DFT results

| Compound | Symmetry | System | Theory | Remark | Result |
|---|---|---|---|---|---|
| rhombohedral AgCs2Br | R3m, No. 160 | lattice fixed to that of Cs2AgCl | hybrid DFT (HSE06) | - | computed E_g^dir 2.281 eV |
| tetragonal Au3Ni | I4/mmm, No. 139 | - | DFT (r2SCAN) | - | phonon-induced electrical resistivity parallel to the basal plane at 300 K 3.667 micro-ohm cm; phonon-limited electrical resistivity ρ_c at 300 K 2.972 micro-ohm cm; dimensionless electron–phonon coupling λ_el-ph 0.125; average distance an electron travels between collisions at 300 K 29.46 nm |
| rhombohedral CaSrNI | R-3m, No. 166 | - | PET-OMAD-S+D3(BJ) (machine-learned potential) | - | enthalpy of formation -1.48 eV/atom |
| monoclinic Zn2Mg2Se3Te | Cm, No. 8 | - | DFT (r2SCAN) | - | lowest zone-center optical phonon frequency (negative if imaginary) -27.79 cm⁻¹ |
| tetragonal InSc2LuN4 | I4/mmm, No. 139 | - | DFT (r2SCAN) | - | average electron effective mass 0.35 m₀ |
| half-Heusler FeTiTe | - | - | DFT (PBEsol) | - | lowest zone-center optical phonon frequency (negative if imaginary) 236.8 cm⁻¹; ⟨ε_∞⟩ 20.72; directionally averaged lattice thermal conductivity κ_L at 300 K 25.38 W m-1 K-1; direction-averaged lattice contribution to the thermal conductivity at 300 K with every element isotopically pure 26.86 W m-1 K-1; n_avg (long-wavelength limit, mean over directions) 4.552; signed birefringence (n_ε − n_ω) 0.000 |
| tetragonal Cs2GeF2Cl4 | I4/mmm, No. 139 | - | DFT (PBEsol) | - | ⟨ε_∞⟩ 2.619; n_avg (long-wavelength limit, mean over directions) 1.618; signed birefringence (n_ε − n_ω) -0.065 |
| monoclinic GaAlIn2PAs3 | Cm, No. 8 | - | DFT (LDA) | - | frequency of the highest optical mode at Γ in the computed cell 390.2 cm⁻¹ |
| YInSe3 | R3m | - | rev-vdW-DF2 | - | enthalpy of formation -1.23 eV/atom |
| orthorhombic YTeBr | Pmmn, No. 59 | biaxial ε_∥ = -1%, (001) plane | PET-MAD-S 1.6+D3(BJ) (machine-learned potential) | without LO-TO splitting | highest Γ-point phonon frequency 200 cm⁻¹ |
| tetragonal Ag2RhMg3 | P4/mmm, No. 123 | - | DFT (PBEsol) | - | enthalpy of formation -0.32 eV/atom |
| orthorhombic Al2W | Cmcm, No. 63 | - | DFT (PBEsol) | - | volume per atom 14.9 Å^3/atom |